Calculated properties

formula & symmetry & system & theory & remark & result \\
\hline
ZrAg2In & P4mm & (110) surface, 9.0 Å film & HSE06 & - & density of states within about 0.2 eV of the Fermi level 0.653 states/eV per atom \\
tetragonal Nb$_4$N$_5$ & I4/m & - & r²SCAN+SOC & - & density of states within about 0.2 eV of the Fermi level 0.201 states/eV per atom \\
SrBiO2Br & P21/m & (010) surface, 6.4 Å film & HSE12 & doubtful: it includes the strain energy of another functional's geometry & surface energy 0.48 J/m2 \\
orthorhombic Pb$_7$Se$_4$Te$_3$ & Immm & - & DD-PBE0 & - & calculated widest gap near the Fermi level 0.648 eV; calculated gap between filled and empty levels 0.648 eV \\
orthorhombic TiVGe(100) & Pnma & 9.9 Å thick layer & r2SCAN & doubtful: the cells may be in different spin or electronic states, so their differences needn't come from the stated change & density of states within about 0.2 eV of the Fermi level 0.715 states/eV per atom \\
orthorhombic WPt$_2$(001) & Cmcm & 9.0 Å thick layer & EAM (force field) & - & surface energy 2.05 J/m2 \\
trigonal MnHfSb$_2$(10-10) & P-3m1 & 13.7 Å thick layer & r2SCAN & - & net magnetic moment 1.00 μB/atom \\
D019 Ti3In & P63/mmc & - & LDA & - & density of states within about 0.4 eV of the Fermi level 1.308 states/eV per atom \\
orthorhombic Ba$_2$AgO$_3$ & Immm & sodium dopant on a silver site, 1/5 substitution & r²SCAN+SOC & - & density of states within about 0.4 eV of the Fermi level 0.107 states/eV per atom \\
rhombohedral Y$_4$AuCu$_2$Zn & R-3m & cadmium dopant on a gold site, 1/4 substitution & optB88-vdW & - & density of states within about 0.4 eV of the Fermi level 0.793 states/eV per atom \\
trigonal GaBPSb & P3m1 & neutral antimony-site vacancy, 36-atom host supercell, chemical potentials taken from the elemental phases & r2SCAN & - & formation energy 4.05 eV \\
hexagonal BaAgBi & P6$_3$/mmc & calcium dopant on a barium site, 1/8 substitution & r2SCAN & - & substitution energy 0.76 eV \\
rhombohedral Li$_4$CuCl$_5$ & R3m & - & PBEsol & - & bulk modulus 31 GPa \\
Ni2Ge & P63/mmc & - & LDA (VWN) & - & density of states within about 0.4 eV of the Fermi level 0.567 states/eV per atom \\
tetragonal zirconium monosulfide & P4/nmm & lithium dopant on a zirconium site, doped with 6.25% lithium & HSE06 & - & density of states within about 0.4 eV of the Fermi level 0.413 states/eV per atom \\
tetragonal Sr$_2$Cu(101) & I4/mcm & 10.3 Å thick layer & HSE06 & - & calculated band gap 0.00 eV \\
YWN3 & Pmc21 & - & PBEsol & - & formation energy -1.09 eV/atom \\
tetragonal Fe$_3$Co$_4$Pt & I4/mmm & neutral iron antisite on the cobalt site, 32-atom host supercell, chemical potentials taken from the elemental phases & r2SCAN & - & formation energy 0.19 eV \\
cubic MgIrCuAl & F-43m & - & r2SCAN & doubtful & density of states within about 0.4 eV of the Fermi level 0.360 states/eV per atom \\
rhombohedral Ca$_2$Ir$_3$Si & R-3m & neutral iridium-site vacancy, 24-atom host supercell, chemical potentials taken from the elemental phases & PET-OMat-S (machine-learned potential) & - & formation energy 1.10 eV \\
Au & Im-3m & (311) surface, 6.4 Å film & r2SCAN & - & mean distance to the nearest neighbour 2.762 Å; distance between the film's outermost nuclei 4.739 Å; shortest distance between two atoms 2.757 Å \\
hexagonal Nb$_4$SnC$_2$S(11-20) & P-6m2 & 6.5 Å thick layer & r²SCAN+SOC & doubtful: it includes the strain energy of another functional's geometry & surface energy 2.08 J/m2 \\
monoclinic ordered GaP$_{0.5}$Sb$_{0.5}$(010) & C2/m & 7.3 Å thick layer & HISS & - & calculated band gap 0.00 eV \\
tetragonal MgLa$_{14}$Bi & P4/mmm & neutral native lanthanum interstitial, cell size N$_{atoms}$ = 32 & r2SCAN & doubtful: the result may have an error that comes from the set-up or the analysis & largest shift of a host atom 2.493 Å \\